With B3LYP-D4/C-PCM, we obtain for GaCl2(H2O)–NH2 in an aqueous environment (before any attack on the bond shown by the dash, its lowest tautomer has a proton moved) a distance between the central Ga and the leaving N of 1.997 Å.
Calculations on gaseous Ga(acnac) (acnac: 4-methylamino-3-penten-2-onato) with PBE0-D3(BJ) yield a Ga-N bond distance, center to ligand of 2.095 Å, a Ga-O bond distance, center to ligand of 1.982 Å, an intrinsic atomic orbital (IAO) charge of the central Ga atom of 0.32 e and a QTAIM charge on the central Ga of 0.67 e.